DFT results

At the mBJ level, anatase TiO2 in I41/amd shows a computed lowest direct bandgap of 3.540 eV. As measured, it has a smallest direct gap of 3.5 eV (anatase).
According to DFT (LDA), wurtzite ZnO in P6$_{3}$mc, hexagonal (uniaxially strained by +2% along [1$\bar{1}$00]) has a lattice parameter along the a axis of 3.228 Å, a c of 5.123 Å, a ρ$_{calc}$ of 5.936 g/cm3, an average nearest-neighbor distance of 1.947 Å, a minimum first-shell coordination distance d$_{min}$ of O of 1.947 Å and a maximum first-shell O–neighbour separation r$_{max}$ of 1.954 Å. As measured, unstrained ZnO (wurtzite, P63mc) has a = 3.25, c = 5.206 Å (powder, biosynthesised at pH 12, crystallite size about 15 nm, X-ray diffraction) and a density of 5.675 g/cm³ (298 K, X-ray).
According to DFT-PBEsol, M'-YTaO$_{4}$ (under biaxial strain of +3% in the (100) plane, other dimensions fixed) has a directionally averaged hole effective mass (harmonic mean) of 2.086 m_0, an energy difference ΔE with respect to the unstrained lattice of 20.43 meV/atom and an average in-plane stress (tensile positive) of 8.531 GPa.
According to DFT-PBEsol, trigonal In$_{6}$P$_{2}$As$_{3}$Sb in P3m1, trigonal has a V/N of 22.7 A^3/atom.
According to GW (G0W0 from LDA), monoclinic HfSSe in P2/m, monoclinic (uniaxially strained by +1% along [001]) has a computed lowest direct bandgap of 1.163 eV.
At the DFT-r2SCAN level, monoclinic ordered Si$_{0.5}$Ge$_{2.5}$Sb$_{4}$ in Pm, monoclinic shows an enthalpy of formation of 0.32 eV per atom.
At the PET-MAD-S 1.6 (machine-learned potential) level, MoW2Se9 in Cmmm shows a Voigt–Reuss–Hill shear modulus of 23.53 GPa and a VRH-averaged elastic modulus E of 63.02 GPa.
At the DFT-PBEsol level, rhombohedral Sc$_{3}$AlO$_{6}$ in R3, rhombohedral (remark: without LO-TO splitting) shows a highest Γ-point phonon frequency of 660 cm^-1.